| Formula | Symmetry | System | Method | Result | expt. |
|---|---|---|---|---|---|
| antiperovskite Fe<sub>3</sub>NRh | - | +0.5% biaxial strain in the (001) plane | LDA (VWN) | density of electronic states g(E) within roughly 0.2 eV on either side of the Fermi level 1.110 states/eV per atom; spin polarization near E<sub>F</sub> -21.41 %; highest spin moment of any atom 2.405 μB | - |
| L10 PtZn | P4/mmm | -0.5% biaxial strain in the (001) plane | WC | density of electronic states g(E) within roughly 0.2 eV on either side of the Fermi level 0.228 states/eV per atom; mean Fermi speed 11.07 10⁵ m/s | - |
| FeN<sub>2</sub>V | P-4m2 | -2% uniaxial strain along [100] | PBEsol | density of electronic states g(E) within roughly 0.2 eV on either side of the Fermi level 0.789 states/eV per atom; mean Fermi speed 2.247 10⁵ m/s; spin polarization near E<sub>F</sub> -1.75 %; highest spin moment of any atom 0.263 μB; strain energy 2.212 meV/atom; tension-positive uniaxial stress -3.343 GPa | - |
| Ag | Fm-3m | at 1.5 GPa | PBE+D3(BJ) | density of electronic states g(E) within roughly 0.2 eV on either side of the Fermi level 0.262 states/eV per atom; mean Fermi speed 14.26 10⁵ m/s; unscreened plasma energy averaged over polarisation directions 9.257 eV; direction-averaged resistivity scaling figure of merit (ρ<sub>0λ</sub>) 8.315 10⁻¹⁶ Ω m² | Ag (Fm-3m) at ambient pressure: plasma energy 9.2 eV (Drude fit with constant interband permittivity) |